{"formula": "CePd2In", "sg": "P63/mmc", "case": "(10-10) surface, 4.0 Å film", "xc": "HSE12s", "density of states within about 0.2 eV of the Fermi level [states/eV per atom]": 0.593, "spin polarisation near the Fermi level [%]": 4.29, "largest spin moment on one atom [μB]": 0.979}
{"formula": "RuIrCu2Al8", "sg": "C222", "case": "Pb substituting for Al (next to 11 Al, 2 Cu, 1 Ir and 1 Ru), 1 in 24", "xc": "HSE", "density of states within about 0.4 eV of the Fermi level [states/eV per atom]": 0.305}
{"formula": "Al4AgYGe2", "sg": "No. 166", "xc": "GGA-PBEsol", "volume [Å³/atom]": 20}
{"formula": "In6MgCa2", "case": "film, in (10-10) orientation,, about 11 Å thick (on the ordered crystal's own axes), with Tl for the outermost In", "xc": "HSE", "work function [eV]": 3.5}
{"formula": "SnTe2", "sg": "No. 12", "case": "Sb_Te, 1 in 16", "xc": "rVV10", "lattice constant a [Å]": 7.742, "lattice constant b [Å]": 4.491, "lattice constant c [Å]": 5.687, "mean distance from the doped site to its 6 nearest neighbours [Å]": 3.192, "change in volume per atom [%]": 0.401}
{"formula": "BiCa2F", "sg": "No. 14", "xc": "r²SCAN", "computed smallest direct gap [eV]": 1.529}
{"formula": "Mg4AuSn", "sg": "R-3m", "case": "Ga substituting for Mg (10-fold site), 1 in 16", "xc": "GGA-PBEsol", "density of states within about 0.4 eV of the Fermi level [states/eV per atom]": 0.370}
{"formula": "Al5InN5P", "sg": "No. 8", "case": "neutral H_i, 36-atom cell, from the pure elements", "xc": "PET-OMat-S (machine-learned potential)", "defect formation energy [eV]": 1.1}
{"formula": "CoCrMn7", "sg": "No. 42", "xc": "HSE", "density of states within about 0.4 eV of the Fermi level [states/eV per atom]": 0.802}
{"formula": "InPdTiMg", "sg": "No. 99", "case": "neutral V_In, 32-atom cell, from the pure elements", "xc": "MACE-MPA-0 (machine-learned potential)", "defect formation energy [eV]": 1.2}
{"formula": "GaInSc2N4", "sg": "No. 160", "xc": "PBE0", "computed widest gap near the Fermi level [eV]": 2.837, "computed gap between filled and empty levels [eV]": 2.837}
{"formula": "GaAlIn3P5", "sg": "No. 6", "xc": "r²SCAN", "hole mass (harmonic mean over directions) [m_e]": 0.239, "energy of mixing from In3Al2P5 and In3Ga2P5 in the R3m structure [meV/atom]": 0.573}
{"formula": "SnSr2Sb2", "sg": "No. 127", "xc": "HSE", "computed band gap [eV]": 0.0}
{"formula": "Zn3BeTe4", "sg": "No. 121", "case": "(100) facet, 6.0 Å film", "xc": "GGA-PBEsol", "surface energy [J/m2]": 0.9}
{"formula": "Zn2Cd3CaN2As2", "sg": "No. 6", "xc": "WC", "remark": "doubtful: it includes the strain energy of another functional's geometry", "energy of mixing from Ca2ZnNAs and Cd2ZnNAs in the P21/m structure [meV/atom]": -24.27}
{"formula": "Nb4RhPt3", "sg": "P4/mmm", "case": "(110) surface, 9.9 Å film", "xc": "SOGGA", "work function [eV]": 4.4}